Relaxed structures from a DFT study of the reaction O-H* + GeMe4 → O-GeMe3* + CH4 (first ligand exchange) on hydroxylated α-Al2O3(0001), with 15.3 bridging OH per nm²

They can include metastable forms, forms that only their symmetry keeps from distorting, and reference structures, such as a clean host or a free molecule. Many lattices were held, and may come from another functional. Learned potentials proposed many of the starting structures, and made any amorphous part.

A slab (49 Al, 4 C, 1 Ge, 33 H and 84 O atoms), relaxed in r2SCAN+rVV10 with the first 35 atoms held:
171
Lattice="12.5758 0 0 -6.2879 10.891 0 0 0 25" pbc="T T F"
Al 0.001 0 6
Al 8.085 1.556 6
Al 3.594 3.112 6
Al -0.897 4.668 6
Al 7.187 6.224 6
Al 2.696 7.78 6
Al -1.796 9.335 6
O 11.002 0.59 6.137
O 1.299 1.069 6.137
O 3.871 1.453 6.137
O 6.511 2.146 6.137
O 9.383 2.625 6.137
O -0.621 3.009 6.137
O 2.019 3.702 6.137
O 4.892 4.181 6.137
O 7.464 4.565 6.137
O -2.472 5.258 6.137
O 0.401 5.737 6.137
O 2.972 6.121 6.137
O 5.612 6.814 6.137
O -4.091 7.293 6.137
O -1.519 7.677 6.137
O 1.121 8.369 6.137
O 3.994 8.848 6.137
O 6.565 9.233 6.137
O -3.37 9.925 6.137
O -0.498 10.404 6.137
O 2.074 10.788 6.137
Al 5.39 1.038 7.002
Al 0.899 2.594 7.002
Al 8.984 4.149 7.002
Al 4.492 5.705 7.002
Al 0.001 7.261 7.002
Al -4.49 8.817 7.002
Al 3.594 10.373 7.002
Al 2.696 0.519 7.279
Al 10.78 2.075 7.279
Al 6.289 3.631 7.278
Al 1.797 5.187 7.278
Al -2.694 6.743 7.279
Al 5.39 8.299 7.279
Al 0.898 9.854 7.278
O 4.276 0.067 8.278
O 6.787 0.559 8.276
O 9.598 0.932 8.277
O -0.215 1.623 8.279
O 2.296 2.115 8.276
O 5.107 2.488 8.276
O 7.869 3.178 8.278
O 10.381 3.671 8.276
O 0.615 4.044 8.277
O 3.377 4.734 8.279
O 5.889 5.227 8.276
O 8.7 5.599 8.277
O -1.114 6.29 8.278
O 1.398 6.783 8.276
O 4.209 7.156 8.277
O 6.97 7.846 8.279
O -3.093 8.338 8.276
O -0.283 8.711 8.276
O 2.48 9.402 8.278
O 4.991 9.894 8.276
O -4.774 10.267 8.277
Al 8.086 1.555 9.149
Al 3.595 3.11 9.148
Al -0.897 4.667 9.148
Al 7.188 6.222 9.15
Al 2.696 7.779 9.148
Al -1.795 9.334 9.149
Al -6.286 10.889 9.149
Al 5.388 1.039 9.606
Al 0.895 2.595 9.606
Al 8.98 4.151 9.606
Al 4.488 5.706 9.606
Al -0.002 7.262 9.605
Al -4.494 8.817 9.607
Al 3.59 10.374 9.607
O 8.359 0.122 10.458
O 11.187 0.477 10.462
O 1.111 0.964 10.461
O 3.869 1.678 10.457
O 6.695 2.034 10.463
O 9.196 2.519 10.46
O -0.624 3.233 10.458
O 2.203 3.588 10.463
O 4.705 4.077 10.461
O 7.461 4.79 10.459
O -2.288 5.146 10.462
O 0.212 5.63 10.459
O 2.97 6.347 10.457
O 5.796 6.701 10.466
O 8.297 7.187 10.461
O -1.521 7.901 10.459
O 1.306 8.26 10.46
O 3.807 8.744 10.462
O 6.563 9.457 10.458
O -3.186 9.813 10.462
O -0.685 10.299 10.461
Al 2.696 0.52 11.378
Al 10.78 2.073 11.38
Al 6.288 3.629 11.384
Al 1.797 5.186 11.379
Al -2.693 6.741 11.381
Al 5.391 8.297 11.381
Al 0.899 9.852 11.383
Al 12.555 0.021 11.716
Al 8.062 1.576 11.716
Al 3.573 3.134 11.714
Al -0.921 4.688 11.715
Al 7.165 6.243 11.718
Al 2.671 7.8 11.714
Al -1.819 9.356 11.716
O 6.936 0.444 12.601
H 4.826 0.601 12.639
O 9.605 1.097 12.559
O -0.424 1.542 12.621
O 2.455 1.998 12.612
H 0.329 2.158 12.646
O 5.113 2.661 12.562
O 7.665 3.098 12.623
O -2.045 3.553 12.602
H 8.423 3.71 12.639
O 0.62 4.207 12.56
O 3.161 4.658 12.613
O 6.05 5.108 12.613
H 3.908 5.281 12.646
O 8.708 5.768 12.56
O -1.321 6.209 12.622
O 1.535 6.67 12.585
H -0.564 6.822 12.638
O 4.212 7.322 12.567
O 6.763 7.766 12.622
O -2.943 8.222 12.602
H 7.517 8.381 12.642
O -0.279 8.881 12.562
O 2.27 9.319 12.624
O 5.145 9.776 12.606
H 3.022 9.938 12.645
O -4.766 10.437 12.56
O -2.219 10.879 12.621
H 7.319 0.168 13.438
H 2.884 1.682 13.413
H -1.645 3.266 13.428
H 6.478 4.796 13.417
H 1.886 6.41 13.441
H -2.544 7.933 13.428
H 5.553 9.488 13.428
H 9.775 1.352 13.466
H 5.256 2.933 13.471
H 0.799 4.468 13.463
H 8.879 6.019 13.468
H 4.376 7.606 13.466
H -0.112 9.141 13.469
H -4.595 10.693 13.467
H 3.607 3.377 14.979
H 4.842 4.633 15.025
H 1.315 5.652 15.384
H 2.619 6.865 15.383
C 4.272 3.934 15.643
C 2.036 6.185 16.011
H 4.956 3.246 16.146
H 1.472 6.788 16.726
Ge 3.209 4.927 16.942
H 1.458 3.115 17.309
H 5.016 6.613 17.561
C 2.117 3.679 17.973
C 4.384 5.93 18.135
H 2.751 2.969 18.51
H 1.5 4.21 18.701
H 5.032 5.254 18.698
H 3.799 6.518 18.846

A slab (49 Al, 4 C, 1 Ge, 33 H and 84 O atoms), relaxed in r2SCAN+rVV10 with the first 35 atoms held:
171
Lattice="12.5758 0 0 -6.2879 10.891 0 0 0 25" pbc="T T F"
Al 0.001 0 6
Al 8.085 1.556 6
Al 3.594 3.112 6
Al -0.897 4.668 6
Al 7.187 6.224 6
Al 2.696 7.78 6
Al -1.796 9.335 6
O 11.002 0.59 6.137
O 1.299 1.069 6.137
O 3.871 1.453 6.137
O 6.511 2.146 6.137
O 9.383 2.625 6.137
O -0.621 3.009 6.137
O 2.019 3.702 6.137
O 4.892 4.181 6.137
O 7.464 4.565 6.137
O -2.472 5.258 6.137
O 0.401 5.737 6.137
O 2.972 6.121 6.137
O 5.612 6.814 6.137
O -4.091 7.293 6.137
O -1.519 7.677 6.137
O 1.121 8.369 6.137
O 3.994 8.848 6.137
O 6.565 9.233 6.137
O -3.37 9.925 6.137
O -0.498 10.404 6.137
O 2.074 10.788 6.137
Al 5.39 1.038 7.002
Al 0.899 2.594 7.002
Al 8.984 4.149 7.002
Al 4.492 5.705 7.002
Al 0.001 7.261 7.002
Al -4.49 8.817 7.002
Al 3.594 10.373 7.002
Al 2.695 0.518 7.281
Al 10.78 2.072 7.279
Al 6.291 3.631 7.278
Al 1.797 5.191 7.279
Al -2.695 6.744 7.274
Al 5.388 8.298 7.282
Al 0.902 9.852 7.278
O 4.274 0.071 8.28
O 6.788 0.558 8.273
O 9.603 0.929 8.275
O -0.212 1.623 8.279
O 2.296 2.124 8.293
O 5.11 2.491 8.284
O 7.871 3.175 8.277
O 10.38 3.668 8.271
O 0.622 4.04 8.284
O 3.379 4.725 8.282
O 5.888 5.22 8.281
O 8.697 5.598 8.272
O -1.125 6.292 8.26
O 1.399 6.783 8.273
O 4.209 7.15 8.279
O 6.971 7.846 8.279
O -3.098 8.342 8.273
O -0.288 8.714 8.271
O 2.482 9.399 8.276
O 4.995 9.892 8.275
O -4.773 10.271 8.279
Al 0 0.001 9.149
Al 8.094 1.546 9.147
Al -0.908 4.671 9.132
Al 7.19 6.221 9.148
Al -1.799 9.335 9.148
Al 3.601 3.113 9.15
Al 2.698 7.78 9.179
Al 5.398 1.032 9.605
Al 0.902 2.604 9.619
Al 8.978 4.14 9.602
Al 4.491 5.709 9.603
Al -0.011 7.276 9.591
Al -4.494 8.816 9.608
Al 3.594 10.353 9.611
O 0.159 5.627 10.397
O -1.532 7.903 10.443
O 1.306 8.247 10.444
O 8.364 0.11 10.456
O 11.193 0.47 10.462
O 1.119 0.974 10.473
O 3.865 1.682 10.454
O 6.71 2.029 10.451
O 9.2 2.509 10.458
O -0.627 3.223 10.457
O 2.219 3.62 10.536
O 4.7 4.088 10.503
O 7.467 4.786 10.456
O -2.304 5.135 10.457
O 2.976 6.307 10.453
O 5.807 6.692 10.46
O 8.304 7.187 10.463
O 3.801 8.729 10.461
O 6.566 9.457 10.461
O -3.187 9.814 10.467
O -0.684 10.296 10.459
Al 1.684 5.258 11.332
Al 2.698 0.513 11.375
Al 10.779 2.058 11.38
Al 6.32 3.624 11.371
Al -2.678 6.74 11.378
Al 5.37 8.288 11.369
Al 0.916 9.828 11.375
Al 12.553 0.01 11.72
Al 8.071 1.553 11.716
Al 3.611 3.103 11.716
Al -0.945 4.66 11.697
Al 7.178 6.25 11.716
Al -1.809 9.348 11.718
Al 2.598 7.688 11.806
O 5.171 2.608 12.509
O 4.241 7.277 12.53
O -0.262 8.877 12.525
O 6.951 0.425 12.604
H 4.858 0.574 12.616
O 9.614 1.08 12.553
O -0.421 1.535 12.627
O 7.683 3.084 12.622
O 10.522 3.535 12.605
H 8.456 3.678 12.647
O 0.606 4.232 12.562
O 6.084 5.096 12.625
O 8.721 5.772 12.564
O -1.294 6.198 12.596
O 1.576 6.522 12.605
H -0.473 6.737 12.603
O 6.764 7.765 12.622
O -2.921 8.214 12.616
H 7.517 8.382 12.646
O 2.27 9.28 12.633
O 5.14 9.764 12.607
H 3.051 9.86 12.638
O -4.76 10.449 12.567
O -2.21 10.881 12.618
O 2.501 2.013 12.662
H 0.321 2.163 12.66
H 4.02 5.345 12.687
O 3.397 4.598 12.893
H 0.728 4.906 13.249
H 7.342 0.1 13.42
H 2.973 1.608 13.398
H 5.417 2.743 13.422
H -1.628 3.265 13.424
H 6.552 4.773 13.402
H 4.394 7.54 13.437
H -2.482 7.914 13.419
H 5.539 9.462 13.428
H 9.786 1.326 13.462
H 8.877 6.053 13.467
H -0.029 8.947 13.45
H -4.608 10.707 13.476
Ge 3.2 4.622 14.746
H 0.645 7.348 14.675
H 1.135 3.146 14.809
H 3.001 7.134 14.925
H 4.327 2.329 15.188
H 5.539 3.639 15.228
H 4.705 6.615 15.203
H 0.707 4.817 15.259
C 1.459 4.033 15.353
C 3.651 6.392 15.389
C 4.51 3.367 15.479
H -0.864 6.972 15.533
C 0.043 7.577 15.56
H -0.232 8.635 15.581
H 1.579 3.794 16.414
H 3.487 6.399 16.471
H 0.608 7.35 16.465
H 4.416 3.424 16.568

A slab (49 Al, 4 C, 1 Ge, 33 H and 84 O atoms), relaxed in r2SCAN+rVV10 with the first 35 atoms held:
171
Lattice="12.5758 0 0 -6.2879 10.891 0 0 0 25" pbc="T T F"
Al 0.001 0 6
Al 8.085 1.556 6
Al 3.594 3.112 6
Al -0.897 4.668 6
Al 7.187 6.224 6
Al 2.696 7.78 6
Al -1.796 9.335 6
O 11.002 0.59 6.137
O 1.299 1.069 6.137
O 3.871 1.453 6.137
O 6.511 2.146 6.137
O 9.383 2.625 6.137
O -0.621 3.009 6.137
O 2.019 3.702 6.137
O 4.892 4.181 6.137
O 7.464 4.565 6.137
O -2.472 5.258 6.137
O 0.401 5.737 6.137
O 2.972 6.121 6.137
O 5.612 6.814 6.137
O -4.091 7.293 6.137
O -1.519 7.677 6.137
O 1.121 8.369 6.137
O 3.994 8.848 6.137
O 6.565 9.233 6.137
O -3.37 9.925 6.137
O -0.498 10.404 6.137
O 2.074 10.789 6.137
Al 5.391 1.038 7.002
Al 0.899 2.594 7.002
Al 8.984 4.149 7.002
Al 4.492 5.705 7.002
Al 0.001 7.261 7.002
Al -4.491 8.817 7.002
Al 3.594 10.373 7.002
Al 2.695 0.519 7.278
Al 10.78 2.075 7.279
Al 6.289 3.631 7.278
Al 1.797 5.187 7.278
Al -2.694 6.742 7.279
Al 5.39 8.298 7.278
Al 0.899 9.855 7.278
O 4.276 0.067 8.278
O 6.788 0.559 8.276
O 9.598 0.932 8.277
O -0.215 1.623 8.278
O 2.296 2.115 8.276
O 5.107 2.488 8.277
O 7.869 3.178 8.279
O 10.381 3.671 8.277
O 0.616 4.044 8.277
O 3.378 4.734 8.278
O 5.889 5.226 8.276
O 8.7 5.599 8.278
O -1.114 6.29 8.279
O 1.398 6.783 8.276
O 4.209 7.155 8.276
O 6.971 7.846 8.279
O -3.093 8.338 8.276
O -0.283 8.711 8.277
O 2.479 9.402 8.278
O 4.991 9.894 8.276
O -4.774 10.267 8.276
Al 0.002 -0.001 9.148
Al 8.086 1.555 9.15
Al 3.595 3.11 9.148
Al 7.188 6.222 9.15
Al 2.696 7.778 9.148
Al -1.795 9.334 9.148
Al -0.897 4.666 9.15
Al 5.388 1.039 9.606
Al 0.896 2.594 9.606
Al 8.981 4.15 9.607
Al 4.49 5.706 9.606
Al -0.003 7.262 9.606
Al -4.494 8.817 9.606
Al 3.591 10.374 9.606
O 8.36 0.122 10.459
O 11.188 0.479 10.461
O 1.111 0.964 10.46
O 3.868 1.678 10.458
O 6.695 2.033 10.465
O 9.197 2.519 10.463
O -0.621 3.234 10.461
O 2.203 3.589 10.463
O 4.705 4.075 10.461
O 7.462 4.789 10.46
O -2.287 5.145 10.465
O 0.213 5.632 10.463
O 2.969 6.345 10.456
O 5.798 6.7 10.462
O 8.298 7.187 10.463
O -1.52 7.901 10.46
O 1.304 8.257 10.466
O 3.806 8.742 10.459
O 6.563 9.456 10.458
O -3.186 9.813 10.461
O -0.686 10.3 10.459
Al 2.695 0.517 11.38
Al 10.782 2.073 11.382
Al 6.29 3.629 11.382
Al 1.798 5.186 11.379
Al -2.694 6.741 11.384
Al 5.392 8.296 11.383
Al 0.896 9.853 11.381
Al 12.555 0.018 11.715
Al 8.064 1.577 11.718
Al 3.571 3.131 11.714
Al -0.919 4.688 11.718
Al 7.165 6.244 11.718
Al 2.676 7.8 11.714
Al -1.821 9.355 11.713
O 6.941 0.442 12.607
H 4.821 0.604 12.639
O 9.606 1.097 12.561
O -0.423 1.539 12.623
O 2.448 1.999 12.604
H 0.332 2.154 12.647
O 5.112 2.655 12.562
O 7.661 3.097 12.624
O -2.042 3.552 12.605
H 8.416 3.713 12.645
O 0.624 4.217 12.567
O 3.175 4.658 12.614
O 6.041 5.108 12.605
H 3.934 5.27 12.622
O 8.706 5.767 12.564
O -1.322 6.209 12.625
O 1.556 6.668 12.609
H -0.57 6.828 12.648
O 4.216 7.319 12.557
O 6.76 7.763 12.624
O -2.94 8.221 12.606
O -0.281 8.888 12.568
O 2.277 9.327 12.616
O 5.137 9.779 12.592
H 3.029 9.948 12.611
O -4.766 10.435 12.559
O -2.22 10.878 12.62
H 7.511 8.383 12.651
H 7.348 0.15 13.428
H 2.852 1.707 13.425
H -1.643 3.263 13.43
H 6.443 4.817 13.428
H 1.97 6.366 13.423
H -2.533 7.939 13.43
H 5.492 9.506 13.443
H 9.783 1.339 13.47
H 5.276 2.919 13.468
H 0.784 4.492 13.471
H 8.874 6.035 13.468
H 4.399 7.561 13.466
H -0.155 9.197 13.467
H -4.596 10.697 13.464
H 3.592 9.048 14.699
H 0.797 7.867 14.765
H 3.065 5.505 14.972
H 4.915 8.271 15.625
C 3.936 8.756 15.695
C 0.843 8.042 15.842
C 3.01 5.694 16.049
H 0.649 9.101 16.041
H 0.067 7.448 16.331
H 4.048 9.664 16.295
H 2.239 5.042 16.47
H 3.972 5.404 16.481
Ge 2.617 7.555 16.503
C 2.679 7.742 18.448
H 2.44 8.767 18.74
H 3.676 7.499 18.823
H 1.959 7.071 18.924

A slab (49 Al, 4 C, 1 Ge, 33 H and 84 O atoms), relaxed in r2SCAN+rVV10 with the first 35 atoms held:
171
Lattice="12.5758 0 0 -6.2879 10.891 0 0 0 25" pbc="T T F"
Al 0.001 0 6
Al 8.085 1.556 6
Al 3.594 3.112 6
Al -0.897 4.668 6
Al 7.187 6.224 6
Al 2.696 7.78 6
Al -1.796 9.335 6
O 11.002 0.59 6.137
O 1.299 1.069 6.137
O 3.871 1.453 6.137
O 6.511 2.146 6.137
O 9.383 2.625 6.137
O -0.621 3.009 6.137
O 2.019 3.702 6.137
O 4.892 4.181 6.137
O 7.464 4.565 6.137
O -2.472 5.258 6.137
O 0.401 5.737 6.137
O 2.972 6.121 6.137
O 5.612 6.814 6.137
O -4.091 7.293 6.137
O -1.519 7.677 6.137
O 1.121 8.369 6.137
O 3.994 8.848 6.137
O 6.565 9.233 6.137
O -3.37 9.925 6.137
O -0.498 10.404 6.137
O 2.074 10.789 6.137
Al 5.391 1.038 7.002
Al 0.899 2.594 7.002
Al 8.984 4.149 7.002
Al 4.492 5.705 7.002
Al 0.001 7.261 7.002
Al -4.491 8.817 7.002
Al 3.594 10.373 7.002
Al 2.696 0.519 7.278
Al 10.78 2.075 7.279
Al 6.289 3.631 7.278
Al 1.798 5.187 7.278
Al -2.694 6.742 7.279
Al 5.39 8.298 7.278
Al 0.899 9.854 7.278
O 4.276 0.066 8.279
O 6.788 0.559 8.277
O 9.599 0.932 8.277
O -0.215 1.622 8.278
O 2.296 2.115 8.276
O 5.108 2.488 8.276
O 7.869 3.178 8.279
O 10.38 3.671 8.276
O 0.616 4.043 8.276
O 3.377 4.734 8.278
O 5.889 5.227 8.276
O 8.7 5.599 8.277
O -1.114 6.29 8.278
O 1.398 6.782 8.275
O 4.209 7.155 8.276
O 6.971 7.846 8.279
O -3.093 8.338 8.277
O -0.283 8.711 8.277
O 2.48 9.402 8.278
O 4.991 9.894 8.276
O -4.774 10.267 8.277
Al 8.086 1.555 9.15
Al 3.595 3.11 9.147
Al -0.897 4.667 9.148
Al 2.697 7.778 9.148
Al -1.795 9.334 9.15
Al -6.286 10.889 9.148
Al 7.188 6.222 9.15
Al 5.389 1.037 9.607
Al 0.895 2.594 9.606
Al 8.979 4.151 9.607
Al 4.49 5.706 9.605
Al -0.002 7.262 9.606
Al -4.493 8.817 9.606
Al 3.591 10.374 9.607
O 8.36 0.122 10.46
O 11.187 0.478 10.463
O 1.112 0.964 10.46
O 3.87 1.677 10.457
O 6.695 2.034 10.465
O 9.196 2.52 10.462
O -0.623 3.233 10.459
O 2.203 3.588 10.463
O 4.705 4.075 10.461
O 7.461 4.789 10.46
O -2.288 5.145 10.463
O 0.212 5.631 10.458
O 2.971 6.345 10.456
O 5.797 6.701 10.464
O 8.297 7.187 10.462
O -1.521 7.9 10.459
O 1.307 8.259 10.46
O 3.807 8.743 10.462
O 6.565 9.457 10.459
O -3.186 9.812 10.464
O -0.685 10.297 10.462
Al 2.696 0.516 11.378
Al 10.78 2.073 11.382
Al 6.29 3.629 11.386
Al 1.796 5.186 11.378
Al -2.694 6.741 11.383
Al 5.392 8.297 11.383
Al 0.9 9.852 11.383
Al 12.555 0.021 11.715
Al 8.063 1.576 11.718
Al 3.572 3.131 11.712
Al -0.922 4.687 11.713
Al 7.164 6.243 11.718
Al 2.675 7.801 11.714
Al -1.818 9.354 11.718
O 6.937 0.442 12.602
H 4.828 0.597 12.641
O 9.604 1.099 12.562
O -0.425 1.54 12.623
O 2.456 1.994 12.606
O 5.111 2.66 12.567
O 7.66 3.097 12.624
O -2.042 3.553 12.606
H 8.414 3.713 12.646
O 0.619 4.216 12.563
O 3.169 4.656 12.613
O 6.038 5.112 12.604
H 3.921 5.276 12.614
O 8.707 5.766 12.561
O -1.319 6.209 12.623
O 1.547 6.667 12.59
H -0.567 6.829 12.634
O 4.214 7.322 12.564
O 6.763 7.765 12.623
O -2.942 8.22 12.604
H 7.518 8.381 12.646
O -0.276 8.877 12.561
O 2.271 9.319 12.624
O 5.144 9.777 12.603
H 3.024 9.937 12.646
O -4.768 10.438 12.564
O -2.218 10.877 12.622
H 0.328 2.157 12.652
H 7.327 0.158 13.434
H 2.879 1.683 13.412
H -1.635 3.264 13.428
H 6.423 4.836 13.441
H 1.921 6.401 13.434
H -2.546 7.935 13.432
H 5.551 9.493 13.426
H 9.773 1.361 13.468
H 5.27 2.933 13.471
H 0.763 4.507 13.465
H 8.875 6.024 13.468
H 4.382 7.584 13.47
H -0.105 9.123 13.471
H -4.611 10.718 13.466
H 1.833 3.172 14.703
H 4.144 5.364 14.827
H 0.453 6.1 15.055
H 1.638 7.276 15.643
C 1.663 3.219 15.781
C 4.103 5.271 15.914
C 1.074 6.378 15.912
H 0.598 3.065 15.975
H 4.75 4.441 16.215
H 2.214 2.4 16.253
H 4.489 6.184 16.373
Ge 2.27 4.931 16.498
H 0.399 6.638 16.731
C 2.241 4.864 18.451
H 2.93 4.1 18.817
H 1.238 4.626 18.815
H 2.54 5.826 18.874

A slab (49 Al, 4 C, 1 Ge, 33 H and 84 O atoms), relaxed in r2SCAN+rVV10 with the first 35 atoms held:
171
Lattice="12.5758 0 0 -6.2879 10.891 0 0 0 25" pbc="T T F"
Al 0.001 0 6
Al 8.085 1.556 6
Al 3.594 3.112 6
Al -0.897 4.668 6
Al 7.187 6.224 6
Al 2.696 7.78 6
Al -1.796 9.335 6
O 11.002 0.59 6.137
O 1.299 1.069 6.137
O 3.871 1.453 6.137
O 6.511 2.146 6.137
O 9.383 2.625 6.137
O -0.621 3.009 6.137
O 2.019 3.702 6.137
O 4.892 4.181 6.137
O 7.464 4.565 6.137
O -2.472 5.258 6.137
O 0.401 5.737 6.137
O 2.972 6.121 6.137
O 5.612 6.814 6.137
O -4.091 7.293 6.137
O -1.519 7.677 6.137
O 1.121 8.369 6.137
O 3.994 8.848 6.137
O 6.565 9.233 6.137
O -3.37 9.925 6.137
O -0.498 10.404 6.137
O 2.074 10.789 6.137
Al 5.391 1.038 7.002
Al 0.899 2.594 7.002
Al 8.984 4.149 7.002
Al 4.492 5.705 7.002
Al 0.001 7.261 7.002
Al -4.491 8.817 7.002
Al 3.594 10.373 7.002
Al 2.696 0.519 7.278
Al 10.78 2.075 7.278
Al 6.289 3.631 7.278
Al 1.798 5.187 7.278
Al -2.694 6.742 7.279
Al 5.39 8.298 7.278
Al 0.899 9.854 7.278
O 4.276 0.066 8.279
O 6.788 0.559 8.276
O 9.599 0.932 8.277
O -0.216 1.622 8.278
O 2.296 2.115 8.275
O 5.107 2.487 8.276
O 7.869 3.178 8.278
O 10.381 3.671 8.276
O 0.616 4.043 8.276
O 3.377 4.734 8.278
O 5.889 5.227 8.276
O 8.7 5.599 8.278
O -1.114 6.29 8.278
O 1.398 6.783 8.275
O 4.209 7.155 8.276
O 6.971 7.846 8.279
O -3.094 8.338 8.277
O -0.283 8.711 8.277
O 2.48 9.402 8.278
O 4.991 9.894 8.276
O -4.774 10.267 8.277
Al 8.086 1.555 9.149
Al 3.595 3.11 9.148
Al -0.896 4.667 9.148
Al 2.697 7.778 9.147
Al -1.795 9.334 9.15
Al -6.286 10.889 9.148
Al 7.188 6.223 9.151
Al 5.389 1.038 9.606
Al 0.896 2.594 9.606
Al 8.98 4.151 9.606
Al 4.49 5.706 9.606
Al -0.002 7.262 9.606
Al -4.493 8.817 9.607
Al 3.59 10.374 9.607
O 8.36 0.122 10.459
O 11.187 0.478 10.463
O 1.112 0.964 10.461
O 3.869 1.677 10.457
O 6.697 2.034 10.461
O 9.196 2.521 10.462
O -0.623 3.233 10.459
O 2.203 3.588 10.462
O 4.705 4.074 10.459
O 7.461 4.79 10.459
O -2.287 5.145 10.464
O 0.213 5.631 10.459
O 2.972 6.347 10.457
O 5.796 6.702 10.465
O 8.297 7.187 10.463
O -1.521 7.9 10.46
O 1.306 8.259 10.46
O 3.807 8.745 10.462
O 6.564 9.457 10.459
O -3.186 9.812 10.464
O -0.685 10.298 10.461
Al 2.697 0.517 11.379
Al 10.78 2.073 11.382
Al 6.29 3.63 11.381
Al 1.798 5.186 11.378
Al -2.694 6.74 11.383
Al 5.392 8.297 11.383
Al 0.899 9.852 11.382
Al 12.555 0.021 11.714
Al 8.063 1.577 11.716
Al 3.573 3.132 11.714
Al -0.921 4.687 11.715
Al 7.163 6.243 11.72
Al 2.674 7.801 11.712
Al -1.819 9.354 11.718
O 6.937 0.442 12.602
H 4.829 0.597 12.637
O 9.603 1.099 12.562
O -0.424 1.541 12.621
O 2.457 1.995 12.608
H 0.327 2.16 12.64
O 5.116 2.653 12.557
O 7.658 3.096 12.623
O -2.041 3.553 12.607
H 8.41 3.715 12.649
O 0.621 4.212 12.562
O 3.164 4.653 12.614
O 6.033 5.111 12.597
H 3.919 5.268 12.645
O 8.706 5.765 12.561
O -1.319 6.209 12.623
O 1.548 6.667 12.591
H -0.567 6.829 12.637
O 4.211 7.329 12.571
O 6.763 7.765 12.624
O -2.943 8.22 12.604
H 7.519 8.379 12.647
O -0.276 8.877 12.561
O 2.271 9.321 12.623
O 5.146 9.778 12.606
H 3.022 9.94 12.644
O -4.769 10.44 12.566
O -2.218 10.876 12.622
H 7.331 0.157 13.431
H 2.879 1.691 13.417
H -1.634 3.264 13.429
H 6.395 4.84 13.445
H 1.933 6.396 13.429
H -2.547 7.934 13.433
H 5.564 9.498 13.426
H 9.769 1.364 13.467
H 5.317 2.888 13.463
H 0.782 4.499 13.461
H 8.875 6.018 13.469
H 4.364 7.64 13.465
H -0.106 9.127 13.47
H -4.615 10.727 13.467
H 1.399 2.853 14.759
H 0.5 5.92 14.98
H 4.25 3.94 15.06
H 4.152 5.691 15.112
C 4.04 4.788 15.715
C 1.443 2.914 15.85
H 1.637 7.022 15.772
C 1.061 6.101 15.901
H 2.053 2.082 16.215
H 0.433 2.794 16.25
Ge 2.223 4.608 16.432
H 4.769 4.809 16.528
H 0.328 6.272 16.694
C 2.325 4.623 18.384
H 2.988 3.83 18.74
H 2.716 5.58 18.739
H 1.337 4.471 18.825
